compound; symmetry; case; theory; remark; result
Mo₃Al; Pm3̄n, No. 223; Oᵢ center, another low-energy site, O with 1 Al and 2 Mo neighbors, 1.41 Å from the nearest ideal Al lattice position; r2SCAN meta-GGA; -; "O vibrational energy ħω (lowest of three modes, frozen host lattice) 25 meV; ħω_2 of O in the frozen host (ω1 ≤ ω2 ≤ ω3) 77 meV; highest O vibrational frequency ħω in the rigid-lattice approximation 84 meV"
TiSi₂ (titanium disilicide); Cmcm, No. 63; O hopping between interstitial positions, O at the maximum of the energy profile for [001] diffusion, with 3 Si and 1 Ti as neighbors; r2SCAN meta-GGA; -; "lower vibrational energy ħω of O perpendicular to the migration path (host atoms fixed) 49 meV; higher vibrational energy ħω of O perpendicular to the migration path (host atoms fixed) 89 meV"
WC (tungsten carbide); P6̄m2, No. 187; O trapped at a vacancy of W, O adjacent to 5 W and 1 C, with off-site displacement of host C; r2SCAN meta-GGA; -; "O vibrational energy ħω (lowest of three modes, frozen host lattice) 55 meV; ħω_2 of O in the frozen host (ω1 ≤ ω2 ≤ ω3) 57 meV; highest O vibrational frequency ħω in the rigid-lattice approximation 60 meV"
NiAl; Pm-3m; interstitial O, another low site, O next to 3 Al and 2 Ni, 1.47 Å from the nearest ideal Ni site; r2SCAN meta-GGA; -; "O vibrational energy ħω (lowest of three modes, frozen host lattice) 27 meV; ħω_2 of O in the frozen host (ω1 ≤ ω2 ≤ ω3) 55 meV; highest O vibrational frequency ħω in the rigid-lattice approximation 73 meV"
V (vanadium); Im3̄m, No. 229; O trapped at a vacancy, O adjacent to 5 V; r2SCAN meta-GGA; run without spin, though r2SCAN would give the crystal moments; "O vibrational energy ħω (lowest of three modes, frozen host lattice) 58 meV; ħω_2 of O in the frozen host (ω1 ≤ ω2 ≤ ω3) 63 meV; highest O vibrational frequency ħω in the rigid-lattice approximation 63 meV"
RuSi (ruthenium monosilicide); Pm3̄m, No. 221; Oᵢ center, most stable position, O coordination: 2 Si; r2SCAN meta-GGA; -; "O vibrational energy ħω (lowest of three modes, frozen host lattice) 27 meV; ħω_2 of O in the frozen host (ω1 ≤ ω2 ≤ ω3) 29 meV; highest O vibrational frequency ħω in the rigid-lattice approximation 84 meV"
AuAl₂ (purple plague); Fm3̄m, No. 225; O trapped at a vacancy of Au, O adjacent to 3 Al; r2SCAN meta-GGA; -; "O vibrational energy ħω (lowest of three modes, frozen host lattice) 31 meV; ħω_2 of O in the frozen host (ω1 ≤ ω2 ≤ ω3) 57 meV; highest O vibrational frequency ħω in the rigid-lattice approximation 59 meV"
Hf; P63/mmc; O trapped at a vacancy, O next to 5 Hf; r2SCAN meta-GGA; -; "O vibrational energy ħω (lowest of three modes, frozen host lattice) 47 meV; ħω_2 of O in the frozen host (ω1 ≤ ω2 ≤ ω3) 53 meV; highest O vibrational frequency ħω in the rigid-lattice approximation 53 meV"
Pd₂Si (palladium silicide); P6̄2m, No. 189; O hopping between interstitial positions, rate-limiting transition state for 3D diffusion, O with 1 Si and 1 Pd neighbors; r2SCAN meta-GGA; -; "O vibrational energy ħω (lowest of three modes, frozen host lattice) 50 meV; ħω_2 of O in the frozen host (ω1 ≤ ω2 ≤ ω3) 60 meV; highest O vibrational frequency ħω in the rigid-lattice approximation 85 meV"